Calculated properties

r2SCAN run on interstitial F near the interface of amorphous Al2O3 on amorphous InGaZnO4, 6.3 Å into the amorphous InGaZnO4 from interface 2, bonded to 2 In at charge +1, bonded to 2 In + 1 Zn at charge -1 (remark: one site in one model; shallow levels aren't counted; includes a wider rearrangement of the stack; the defect moves or rebonds away from this site; its depth differs with its charge) finished: energetically favored charge state with the Fermi level at the top of the valence band of amorphous InGaZnO4 = 1 e, stable charge state at the CBM of amorphous InGaZnO4 = -1 e
HSE06 at r2SCAN's lattice run on cubic indium phosphide in F-43m, nitrogen–phosphorus defect pair (N_P–P_In), charge 0, C3v symmetry, local vibrational mode: the 2nd highest of 7 found about its light atoms, 2-fold degenerate (remark: further local modes may be missing) finished: harmonic wavenumber for a supercell of 64 lattice sites with single-k-point sampling = 394 1/cm